Calculated properties

A Ga atom (bonded to 4 O; 2.94 Å from the defect) at interstitial H (charge +1; as a hydroxyl; nearest metals Zn at 2.4 Å, In at 2.6 Å, In at 2.7 Å, In at 2.8 Å and In at 2.8 Å) in amorphous InGaZnO4 quenched at 3 K/ps was studied in LAK on r2SCAN geometries (remark: such values missed their lab check; a learned potential made the glass), where its nuclear quadrupole coupling constant C_Q of ⁷¹Ga equals -9.9 MHz. Within r2SCAN with semicore states, a Ga atom (bonded to 4 O at 1.79 to 1.89 Å) in amorphous Ga2O3 (defect-free, quenched sample 2) (remark: such values missed their lab check; a learned potential made the glass; the sign means little, as η is near 1) is found to have a nuclear quadrupole coupling constant C_Q of ⁷¹Ga of -14.9 MHz.